DFT results

| Crystal | Space group | experiment | Theory | Remark | B/G ratio | Longitudinal sound velocity v_L [km/s] | Transverse sound velocity [km/s] | Mean acoustic wave velocity [km/s] | Debye temperature T_D [K] | Theoretical minimum κ_L [W/mK] |
|---|---|---|---|---|---|---|---|---|---|---|
| HgBeTe2 | P-4m2, tetragonal | - | r2SCAN+rVV10 | - | 2.32 | 3.43 | 1.79 | 2.01 | 197 | 0.42 |
| Ba4TiRu3O12 | R-3m, rhombohedral | - | r2SCAN | - | 2.30 | 5.60 | 2.94 | 3.28 | 411 | 1.1 |
| GeSb3 | R-3m, rhombohedral | - | r2SCAN+rVV10 | metallic, and in good metals electrons carry most of the heat | 3.07 | 2.91 | 1.38 | 1.56 | 152 | 0.34 |
| SrCa8Ir2 | C2/m, monoclinic | - | r2SCAN | metallic, and in good metals electrons carry most of the heat | 2.02 | 3.11 | 1.70 | 1.90 | 173 | 0.34 |
| Ni4RhPd4 | I4/mmm, tetragonal | - | r2SCAN | metallic, and in good metals electrons carry most of the heat | 2.66 | 5.23 | 2.62 | 2.94 | 371 | 1.0 |
| MgAs2O4 | P42/mbc, tetragonal | - | r2SCAN | - | 2.01 | 5.11 | 2.79 | 3.11 | 385 | 1.0 |
| Li2Th(AsO4)2 | P21/c, monoclinic | - | r2SCAN | - | 1.98 | 4.68 | 2.57 | 2.87 | 363 | 0.99 |
| Ca3RhGa3Ge2 | P-62m, hexagonal | - | r2SCAN | metallic, and in good metals electrons carry most of the heat | 1.71 | 4.84 | 2.78 | 3.08 | 338 | 0.78 |
| Rh5Si3 | Pbam, orthorhombic | - | r2SCAN | metallic, and in good metals electrons carry most of the heat | 2.56 | 5.81 | 2.94 | 3.30 | 415 | 1.2 |
| Ca2Cu2Sn | C2/c | - | r2SCAN | metallic, and in good metals electrons carry most of the heat | 1.96 | 4.37 | 2.41 | 2.69 | 286 | 0.65 |
| Sr3P14 | P21/c | - | r2SCAN | - | 1.67 | 3.95 | 2.28 | 2.53 | 262 | 0.57 |
| YSc2MgPt4 | R-3m, rhombohedral | - | r2SCAN | metallic, and in good metals electrons carry most of the heat | 3.30 | 3.80 | 1.77 | 1.99 | 225 | 0.59 |
| Nb2IrAu | P4/mmm, tetragonal | - | r2SCAN | metallic, and in good metals electrons carry most of the heat | 2.36 | 4.92 | 2.56 | 2.87 | 335 | 0.86 |
| Cr2Ni9Ge | P4/mmm, tetragonal | - | r2SCAN | metallic, and in good metals electrons carry most of the heat | 2.10 | 6.05 | 3.27 | 3.65 | 488 | 1.4 |
| C7H9NO2 | P-1, triclinic | - | r2SCAN+rVV10 | - | 2.13 | 4.19 | 2.25 | 2.51 | 372 | 1.2 |
| RuAsSe | P21, monoclinic | - | r2SCAN | - | 1.47 | 5.92 | 3.54 | 3.92 | 447 | 1.1 |
| Cd(C4H3N2Cl)2(SCN)2 | P-1, triclinic | - | r2SCAN+rVV10 | - | 1.90 | 3.36 | 1.87 | 2.08 | 256 | 0.67 |
| LaMnF5 | C2/c, monoclinic | - | r2SCAN+U | - | 3.26 | 5.27 | 2.46 | 2.77 | 319 | 0.85 |
| TaSeS | P-3m1, trigonal | - | r2SCAN+rVV10 | metallic, and in good metals electrons carry most of the heat | 1.66 | 3.39 | 1.96 | 2.18 | 235 | 0.54 |
| Y2PtGa | P21/m | - | r2SCAN | metallic, and in good metals electrons carry most of the heat | 3.20 | 3.88 | 1.82 | 2.05 | 215 | 0.52 |
| Ho3WB7 | Cmcm, orthorhombic | - | r2SCAN | metallic, and in good metals electrons carry most of the heat | 1.13 | 6.44 | 4.10 | 4.51 | 590 | 1.6 |
| chalcopyrite ZnSnAs2 | - | transverse speed of sound = 2.49 km/s, Debye temperature = 271 K (chalcopyrite, calorimetric, 0 K value, low-temperature specific heat) | r2SCAN+rVV10 | - | 1.82 | 4.50 | 2.53 | 2.82 | 287 | 0.62 |
| gamma-PdCl2 | - | - | r2SCAN+rVV10 | - | 2.08 | 3.20 | 1.73 | 1.93 | 206 | 0.48 |
| Y6Cu5Ag | Cmmm, orthorhombic | - | r2SCAN | metallic, and in good metals electrons carry most of the heat | 2.05 | 4.44 | 2.41 | 2.69 | 289 | 0.67 |
| MoO(P2O7) | C2/m | - | r2SCAN+rVV10 | - | 1.47 | 5.84 | 3.49 | 3.86 | 503 | 1.4 |
| Ti6Fe5Ir | Immm | - | r2SCAN | metallic, and in good metals electrons carry most of the heat | 1.10 | 5.07 | 3.25 | 3.57 | 447 | 1.1 |
| SrIrAl9 | P63/mmc, hexagonal | - | r2SCAN | metallic, and in good metals electrons carry most of the heat | 2.37 | 5.47 | 2.84 | 3.18 | 357 | 0.88 |
| Zr6MoBi2 | P-62m | - | r2SCAN | metallic, and in good metals electrons carry most of the heat | 2.41 | 4.38 | 2.26 | 2.53 | 266 | 0.62 |
| Cu2MnSb | P4/mmm, tetragonal | - | r2SCAN | metallic, and in good metals electrons carry most of the heat | 2.51 | 4.24 | 2.16 | 2.43 | 292 | 0.78 |
| MoCr4Ir | F-43m | - | r2SCAN | metallic, and in good metals electrons carry most of the heat | 2.52 | 5.98 | 3.05 | 3.41 | 438 | 1.2 |
| V5Mo2Rh | I4/mmm, tetragonal | - | r2SCAN | metallic, and in good metals electrons carry most of the heat | 2.45 | 6.60 | 3.39 | 3.80 | 472 | 1.3 |
| BaLaCrO4 | I4mm, tetragonal | - | r2SCAN+U | - | 1.90 | 6.09 | 3.39 | 3.77 | 465 | 1.2 |